Simulation summary

crystal, symmetry, theory, remark, magnetization M [Bohr magnetons per atom]
orthorhombic Ba2SiS3F2, "Pnma, #62", r2SCAN+rVV10, -, 0.00
hexagonal Mg2BN2Br, "P-6m2, #187", r2SCAN, -, 0.00
monoclinic GeMoO4, "P2_1/c, #14", r2SCAN+U, -, 0.00
monoclinic Al7Ga8FeMg8O32, "C2, #5", r2SCAN, the magnetic order is undecided, 0.09
rhombohedral MgLi4Si2, "R-3m, #166", r2SCAN+rVV10, -, 0.00
monoclinic WMnLaKO6, "P2_1, #4", HSE06, -, 0.00
orthorhombic Ga2PtCa, "Cmcm, #63", r2SCAN, -, 0.00
cubic Ti4Sr3NaO12, "Im-3m, #229", r2SCAN, the magnetic order is undecided, 0.05
rhombohedral AgTi12C8O8, "R-3m, #166", r2SCAN, -, 0.00
monoclinic Bi10Pb13Te15, "C2/m, #12", r2SCAN+rVV10, -, 0.00
orthorhombic InMgLiS3, "Imm2, #44", r2SCAN+rVV10, -, 0.00
monoclinic Ta, "P2/m, #10", PBEsol, -, 0.00